Simulation summary

Crystal, Case, Method, Remark, Electrostatic potential step (vacuum above minus below) [mV]
"monolayer SnSSe on monolayer ZrSe2, S-Sn-Se from the bottom, in the stacking halfway between AbC AcB and AbC BaC", "atomic planes listed from the bottom, A/B/C for anions, layers strained to share one in-plane unit cell", rev-vdW-DF2, "not checked against measurements; rough, as the gap is nearly or fully closed", 274.9